DFT results

Formula; Symmetry; System; Theory; Remark; Result
Ba2CuF6; Cmce; -; HSE06; -; "computed energy gap between occupied and unoccupied states 4.751 eV; maximum local spin moment 0.822 μB"
EuMg2H6; P4/mmm; Cd substituting for Mg, 1 in 8; PBEsol; -; computed energy gap between occupied and unoccupied states 0.000 eV
InPS2Se2; P1, #1; substitutional Cl on the S site (ClS) (site 1 of 2), 1 in 12; r²SCAN+D3(BJ); -; computed energy gap between occupied and unoccupied states 0.826 eV
Bi2Sb4Se4Te5; P1, #1; -; PBEsol+D3(BJ); -; computed energy gap between occupied and unoccupied states 0.175 eV
CsPH; P1, #1; neutral H vacancy (VH) (3-fold site), 36-atom cell; PBEsol; -; computed energy gap between occupied and unoccupied states 0.648 eV
alpha-SrCN2; -; substitutional Se on the N site (SeN) (site 1 of 2), 1 in 16; PBEsol; -; computed energy gap between occupied and unoccupied states 0.825 eV
PbAgBr3; Pm, #6; neutral Br vacancy (VBr) (site 1 of 3), 35-atom cell; LC-ωPBE; -; "computed energy gap between occupied and unoccupied states 5.791 eV; net magnetic moment of the simulation cell (spin only) 1 μB; maximum local spin moment 0.166 μB"
ordered Ga0.4Al0.6N; R3m, #160; neutral N vacancy (VN) (site 1 of 5), 40-atom cell; DD-RSH-CAM; -; computed energy gap between occupied and unoccupied states 0.000 eV
Cd4Hg2SeTe5; P3m1; As substituting for Te (site 5 of 5), 1 in 15; HSE06; -; computed energy gap between occupied and unoccupied states 0.000 eV
ZrPtS2Se2; P-3m1; Bi substituting for Se, 1 in 8; LDA; -; computed energy gap between occupied and unoccupied states 0.000 eV
In3AlNP3; Cm; neutral Al-on-In antisite (site 2 of 6), 48-atom cell; r2SCAN; -; computed energy gap between occupied and unoccupied states 0.000 eV
SnCd3K2P4; P1, #1; -; r2SCAN; -; computed energy gap between occupied and unoccupied states 0.000 eV
CaLa2RuO6; P21/c; -; HSE12s; -; "computed energy gap between occupied and unoccupied states 2.506 eV; maximum local spin moment 1.424 μB"
Ge3Si4; I-4m2, #119; neutral Ge vacancy (VGe) (site 4 of 4), 28-atom cell; SCAN; -; computed energy gap between occupied and unoccupied states 0.000 eV
Si7GeSn6; Imm2; neutral Sn-on-Si antisite (site 5 of 7), 28-atom cell; r2SCAN; -; computed energy gap between occupied and unoccupied states 0.000 eV
Ag2CO3; P-6, #174; substitutional B on the C site (BC) (site 1 of 3), 1 in 6; HSE06; -; "computed energy gap between occupied and unoccupied states 0.184 eV; maximum local spin moment 0.141 μB"
HgCdSeTe; P3m1, #156; substitutional Cl on the Se site (ClSe) (site 1 of 3), 1 in 9; PBE0-1/3; -; computed energy gap between occupied and unoccupied states 0.000 eV
WMo3S4Te4; P-6m2; Br substituting for S (next to 3 Mo), 1 in 16; HSE06; -; "computed energy gap between occupied and unoccupied states 0.000 eV; net magnetic moment of the simulation cell (spin only) 1 μB; maximum local spin moment 0.484 μB"
SnCdPSb; I212121, #24; -; mBEEF; -; computed energy gap between occupied and unoccupied states 0.000 eV
Ag2Te3Mo3O16; C2; neutral O vacancy (site 3 of 8), 24-atom cell; HSE06; -; "computed energy gap between occupied and unoccupied states 2.095 eV; net magnetic moment of the simulation cell (spin only) 2 μB"
ordered In0.875Al0.125Sb; P1, #1; -; LDA; -; computed energy gap between occupied and unoccupied states 0.000 eV
WMo3S2Se6; Pmm2; Fe substituting for Mo (site 2 of 3), 1 in 6; rVV10; -; computed energy gap between occupied and unoccupied states 0.000 eV
In4AlP3Sb2; I-4m2; Te substituting for Sb, 1 in 6; HSE06; -; computed energy gap between occupied and unoccupied states 0.000 eV
ScLiI4; C2/m, #12; substitutional Se on the I site (SeI) (next to 1 Li and 2 Sc), 1 in 24; HSE06+D3(BJ); doubtful: a missing or small moment may come from starting with too little spin, or none; computed energy gap between occupied and unoccupied states 0.000 eV
Mg2SeI2; -; neutral Se vacancy (VSe) in a sheet, 35-atom cell; HSE12s; -; computed energy gap between occupied and unoccupied states 1.724 eV
RbLiCrO4; P63; Hg substituting for Li, 1 in 6; evGW@r²SCAN; -; computed energy gap between occupied and unoccupied states 3.031 eV
SO3; P21/c, #14; substitutional Br on the O site (BrO) (site 1 of 3), 1 in 24; HISS; -; "computed energy gap between occupied and unoccupied states 3.028 eV; net magnetic moment of the simulation cell (spin only) 1 μB; maximum local spin moment 0.186 μB"
LaVO4; P21/c; Ce substituting for La, 1 in 4; HSE06; -; "computed energy gap between occupied and unoccupied states 2.693 eV; net magnetic moment of the simulation cell (spin only) 1 μB; maximum local spin moment 0.971 μB"
Sn3TiS4Te4; Cm, #8; neutral S vacancy (VS) (site 3 of 3), 24-atom cell; r²SCAN+SOC; -; computed energy gap between occupied and unoccupied states 0.000 eV
Ti4AlN3; P63/mmc; Br substituting for N (site 2 of 2), 16.7% Br; HSE06; -; computed energy gap between occupied and unoccupied states 0.000 eV
BiSb2Te3; P-3m1; -; mBEEF; -; computed energy gap between occupied and unoccupied states 0.028 eV
Zn2Hg3Cd3Se8; Cmm2, #35; substitutional P on the Se site (PSe) (next to 2 Cd, 1 Hg and 1 Zn), 1 in 16; PBEsol; -; computed energy gap between occupied and unoccupied states 0.000 eV